With HSE06, we obtain for monoclinic SrSn<sub>2</sub>Te<sub>3</sub> in C2/m, #12 (remark: doubtful: it includes the strain energy of another functional's geometry) an energy of formation of -0.80 eV per atom.

With r2SCAN, we obtain for a S dopant on a P site (next to 1 Al and 3 Ga) in trigonal Ga<sub>2</sub>AlBP<sub>4</sub> in P3m1, #156 (on 1 of 16 sublattice sites) a substitution energy of 0.37 eV.

Calculations on a K dopant on a Ce site in hexagonal CeNi<sub>2</sub>Al<sub>3</sub> in P6/mmm, #191 (on 1 of 6 sublattice sites) with PBEsol yield a density of states within about 0.4 eV of the Fermi level of 1.417 states/eV per atom.

Calculations on a neutral Al-on-Ga antisite in Hf2GaAl3 in R-3m (24-atom cell) with r2SCAN yield a mean outward shift of the defect site's first shell of neighbours of 0.003 Å and a largest shift of a host atom of 0.009 Å.

Calculations on monoclinic Ba<sub>2</sub>TaN<sub>3</sub> (001) in C2/c, #15 (19.7 Å thin film) with rev-vdW-DF2 yield a calculated smallest direct gap of 1.827 eV.

Calculations on neutral Ir on the Co site in cubic NbIrCo<sub>4</sub> in F-43m, #216 (relative to the pure elements, supercell of 24 atoms) with PBEsol yield a defect formation energy of 0.42 eV.

With r2SCAN, we obtain for monoclinic Mg<sub>2</sub>Ag<sub>4</sub>SnGeSe<sub>8</sub> in C2, #5 a volume of 26.6 Å³ per atom.

Calculations on trigonal CsPbTlCl<sub>6</sub> (11-20) in P312, #149 (14.4 Å thin film) with PBEsol yield a surface energy of 0.10 J/m².

Calculations on V2FeS4 in Pm with r2SCAN yield an energy of formation of -0.86 eV per atom.

Calculations on tetragonal TiRhCu<sub>2</sub> in I4/mmm, #139 with rMS-RPBEl (remark: doubtful: it includes the strain energy of another functional's geometry) yield an energy of formation of -0.41 eV per atom.

Calculations on Mg2InGa in F222 with MACE-MPA-0 (machine-learned potential) yield a volume of 22.0 Å³ per atom.

Calculations on In substituting for Sn (site 2 of 3) in AuCu2Sn3 in P-3m1 (1 in 18) with r2SCAN yield a lattice constant a of 4.204 Å, a lattice constant c of 15.64 Å, a mean distance from the doped site to its 6 nearest neighbours of 2.780 Å and a change in volume per atom of -0.184 %.

With SOGGA, we obtain for W substituting for Cu in delafossite CuInO2 in R-3m (1 in 7) (remark: doubtful) a net spin moment of the cell of 1.095 μB.

With HSE06, we obtain for rhombohedral SrIn<sub>2</sub>SnO<sub>6</sub> (11-20) in R-3, #148 (5.5 Å thin film) a mean distance to the nearest neighbour of 2.078 Å, a distance between the film's outermost nuclei of 4.177 Å and a shortest distance between two atoms of 1.977 Å.

With r2SCAN, we obtain for a (010) slab of AgMnBr3 in C2/m (12.2 Å thick film) an ionization potential of 6.72 eV.

With HSE06, we obtain for triclinic MgHgSe<sub>2</sub> in P1, #1 a calculated widest gap near the Fermi level of 1.717 eV and a calculated gap between filled and empty levels of 1.717 eV.

Calculations on orthorhombic MoW<sub>2</sub>Ge<sub>3</sub>Si<sub>3</sub> in Amm2, #38 with r²SCAN+rVV10 yield a calculated band gap of 0.00 eV.

Calculations on tetragonal Nb<sub>2</sub>Pd (100) in I4/mcm, #140 (9.5 Å thin film) with BEEF-vdW (remark: doubtful: it includes the strain energy of another functional's geometry) yield a surface energy of 1.87 J/m².

With PBEsol, we obtain for a neutral Sn monovacancy (10-fold site) in hexagonal Ni<sub>2</sub>Sn<sub>3</sub> in P6<sub>3</sub>/mmc, #194 (supercell size: 30 atoms) a density of states within about 0.4 eV of the Fermi level of 0.439 states/eV per atom.

With HSE06, we obtain for orthorhombic Ti<sub>3</sub>VO<sub>8</sub> (001) in Immm, #71 (9.7 Å thin film) (remark: doubtful: it includes the strain energy of another functional's geometry) a surface energy of 0.69 J/m².

With HSE06, we obtain for orthorhombic HfAuIn (001) in Cmcm, #63 (6.8 Å thin film) a density of states within about 0.2 eV of the Fermi level of 0.492 states/eV per atom.

With PBEsol, we obtain for tetragonal NiBiO<sub>4</sub> in I4<sub>1</sub>md, #109 (remark: without LO-TO splitting) a top optical phonon of 675 cm⁻¹.

Calculations on a neutral O vacancy in BaFeO6I in P312 (27-atom cell, from the pure elements) with PBEsol (remark: not the ground state) yield a defect formation energy of 1.62 eV.

With MVS, we obtain for tetragonal MgTl<sub>2</sub>SiTe<sub>4</sub> in I-42m, #121 a hole mass (harmonic mean over directions) of 0.483 m_e.

With r2SCAN, we obtain for a neutral Ca monovacancy in tetragonal CaMgSn<sub>6</sub> in P4/mmm, #123 (supercell size: 32 atoms) a density of states within about 0.4 eV of the Fermi level of 0.430 states/eV per atom.

Calculations on the (100) surface of RbTl2F7 in Cmmm (10.3 Å film) with r2SCAN yield a calculated smallest direct gap of 2.875 eV.

With HSE06, we obtain for monoclinic MgV<sub>3</sub>O<sub>4</sub>F<sub>4</sub> in Pm, #6 a calculated widest gap near the Fermi level of 0.955 eV, a calculated gap between filled and empty levels of 0.955 eV and a largest spin moment on one atom of 1.840 μB.

With r²SCAN+SOC, we obtain for a neutral Se vacancy (next to 1 Ca, 3 Sc and 2 Y) in CaYSc2Se4 in P2/m (32-atom cell) a density of states within about 0.4 eV of the Fermi level of 0.519 states/eV per atom.

With HSE06, we obtain for tetragonal Sc<sub>3</sub>CoZn<sub>2</sub> (110) in P4/mmm, #123 (4.5 Å thin film) (remark: doubtful) a work function of 3.67 eV.

With r2SCAN, we obtain for trigonal RbMoTeO<sub>6</sub> (11-20) in P312, #149 (10.7 Å thin film) an ionization potential of 7.48 eV.

Calculations on triclinic Au<sub>3</sub>Ge<sub>2</sub> (100) in P-1, #2 (14.7 Å thin film) with HSE06 yield a density of states within about 0.2 eV of the Fermi level of 0.307 states/eV per atom.

With HSE06, we obtain for a neutral Sr monovacancy in tetragonal SrTa<sub>2</sub>O<sub>6</sub> in P4/mmm, #123 (relative to the pure elements, supercell of 36 atoms) (remark: doubtful: it includes the strain energy of another functional's geometry) a defect formation energy of 11.10 eV.